crystal; system; theory; remark; result
F-transfer step from adsorbed Al(CH3)2F to the Mo(111) surface, Al(CH3)2F* → Al(CH3)2* + F*; -; optB88-vdW//rev-vdW-DF2; this method puts whole depositions too far uphill; reaction energy for separately adsorbed reactants and products 0.57 eV
reaction of adsorbed H2 with adsorbed F to give adsorbed HF and adsorbed H on the Si-terminated (112) surface of tetragonal MoSi2; -; r2SCAN+rVV10//rev-vdW-DF2; not checked against measurements; reaction energy for separately adsorbed reactants and products 1.00 eV
reaction SiBr* → Br* + Si* on Si/Ti-terminated C54-TiSi2(131) (axes a < b < c); -; optB88-vdW//rev-vdW-DF2; not checked against measurements; reaction energy for separately adsorbed reactants and products -1.38 eV
Al(N(CH3)2)3Br* decomposition to Al(N(CH3)2)3* + Br* on the Al termination of Al3Ta(110); -; optB88-vdW//rev-vdW-DF2; this method puts whole depositions too far uphill; reaction energy for separately adsorbed reactants and products -0.36 eV
unpassivated Nb(110) surface; reaction MoO2Cl2 → MoO2Cl* + Cl* (dissociative adsorption), slab model with a 1.23 nm² lateral cell; RPBE//r2SCAN+rVV10; "not checked against measurements; other bonds change too"; reaction energy relative to the separated reactants -4.36 eV
O-transfer step from adsorbed HCO to the Ni(111) surface, HCO* → CH* + O*; -; r2SCAN+rVV10//rev-vdW-DF2; not checked against measurements; reaction energy for separately adsorbed reactants and products -0.60 eV
C–C bond cleavage in C2* to give 2 C* on Ir(111); -; r2SCAN+rVV10//rev-vdW-DF2; not checked against measurements; reaction energy for separately adsorbed reactants and products -1.07 eV
amorphous SiO2 with 4.1 OH per nm²; reaction O-H* + InMe3 → O-InMe2* + CH4 (InMe3 = trimethylindium), 1.45 nm² cell; r2SCAN+rVV10; "not checked against measurements; one patch of a glass that a learned potential made; the slab has a lower form"; "reaction energy from the separated reactants to the adsorbed products -2.11 eV; overall reaction energy, separated reactants to separated products -1.96 eV; desorption energy of the gaseous by-product 0.15 eV"
the reaction CH3N(CH3)CH2C(CH3)O* → CH3N(CH3)CH2C(CH2)O* + H* on Ni-terminated δ-Ni2Si(100) (axes b < a < c); -; r2SCAN+rVV10//rev-vdW-DF2; not checked against measurements; reaction energy for separately adsorbed reactants and products -0.18 eV
clean (111) facet of Pt; reaction HfCp2Cl2 → Hf(C5H5)Cl2* + C5H5* (HfCp2Cl2 = dichlorobis(cyclopentadienyl)hafnium), 1.07 nm² of surface per supercell; r2SCAN+rVV10; "not checked against measurements; its electronic state is in doubt"; reaction energy from the separated reactants to the adsorbed products -3.80 eV
clean (110) facet of W; "reaction Ru(chd)(CO)3 → C9H7O3Ru* + H* (by C-H scission; Ru(chd)(CO)3 = tricarbonyl(1,3-cyclohexadiene)ruthenium), 1.13 nm² of surface per supercell"; rev-vdW-DF2//r2SCAN+rVV10; not checked against measurements; reaction energy from the separated reactants to the adsorbed products -4.90 eV
organosilicate glass (SiCOH) with two methyl groups to three Si (modelled as Si27C18O45H54); reaction Si-O + CH3OH → Si-OCH3 + H-O of one molecule with one Si-O bond, at one 1.63 Å bond picked for a low transition state and for a low product, with the attacked Si bonded to 4 O, and the leaving O to 2 Si at an angle of 126° to the bond; rev-vdW-DF2 on r2SCAN+rVV10 geometries; "the same calculation in r2SCAN+rVV10 missed its lab check on reaction energies; the glass is a bond-switching model"; energy of reaction from the separated gas molecule and glass, negative when energetically favored -0.48 eV
otherwise H-covered Ge(001)-2×1; reaction Si3H8(g) → Si2H5* + SiH3* (dissociative adsorption) at the two atoms of one dimer (bare Ge and bare Ge), 2.56 nm² cell; HSE06-D3(BJ)//r2SCAN+rVV10 with a ωB97M-V cluster correction; "not checked against measurements; one fragment hasn't reached its own site; other bonds change too"; reaction energy relative to the separated reactants -0.69 eV
amorphous silicon nitride with 20 at.% incorporated H (SiN:H, simulated as Si44N62H26); reaction Si-N + CH3OH → Si-OCH3 + H-N of one molecule with one Si-N bond, one representative scissile bond of 1.74 Å making angles of 111° and 126° at N, first shells: 1 H and 3 N around the attacked Si, 3 Si around the leaving N; r2SCAN+rVV10; "this method missed its lab check on reaction energies; the glass is a bond-switching model; the attacked bond doesn't fully break"; energy of reaction from the separated gas molecule and glass, negative when energetically favored 2.10 eV
I-transfer step from adsorbed BI3 to the Cu(111) surface, BI3* → BI2* + I*; -; RPBE//rev-vdW-DF2; not checked against measurements; reaction energy for separately adsorbed reactants and products -0.55 eV
H-transfer step from adsorbed Rh(CH2CHCH2)2 to the Rh(211) surface, Rh(CH2CHCH2)2* → Rh(CH2CHCH2)(CH2CHCH)* + H*; -; RPBE//rev-vdW-DF2; this method puts whole depositions too far uphill; reaction energy for separately adsorbed reactants and products -0.10 eV